Q: What does DFT (r2SCAN) give for NbWAs2P2 (space group Cm)?
A: The average volume per atom is 17 Å³/atom.